First-principles data

Within r2SCAN, SrLa3Rh intermetallic (P63/mmc) is found to have a nearest-neighbour La–Rh distance of 2.88 Å and a nearest-neighbour Sr–La distance of 4.06 Å.

Within r2SCAN+rVV10, Rb2NaCaBr5 (rubidium sodium calcium bromide) (Cmc21) is found to have a nearest-neighbour Na–Br distance of 2.72 Å, a nearest-neighbour Ca–Br distance of 2.86 Å and a nearest-neighbour Rb–Br distance of 3.30 Å.

Ti3MoIr2 (P4/mmm) was studied in r2SCAN, where its nearest-neighbour Ti–Ir distance equals 2.67 Å and its nearest-neighbour Ti–Mo distance equals 2.67 Å.

Lu3Ni2Ge3 (lutetium nickel germanide) (Cmcm) was studied in r2SCAN, where its nearest-neighbour Ni–Ge distance equals 2.37 Å, its nearest-neighbour Lu–Ge distance equals 2.90 Å and its nearest-neighbour Lu–Ni distance equals 2.90 Å.

Pd5Al2 (Pnma) was studied in r2SCAN, where its nearest-neighbour Pd–Al distance equals 2.52 Å.

SrPd6Cu6 intermetallic (Immm) was studied in r2SCAN, where its NN Cu–Cu separation equals 2.48 Å, its nearest-neighbour Pd–Cu distance equals 2.56 Å, its NN Pd–Pd separation equals 2.64 Å and its nearest-neighbour Sr–Pd distance equals 3.02 Å.

Within r2SCAN+rVV10, La2Y2O (P4/mmm) is found to have a nearest-neighbour Y–O distance of 2.31 Å, a nearest-neighbour La–O distance of 2.68 Å and a nearest-neighbour La–Y distance of 3.54 Å.

BaIn5 intermetallic (Cmmm) was studied in r2SCAN, where its NN In–In separation equals 3.06 Å and its nearest-neighbour Ba–In distance equals 3.56 Å.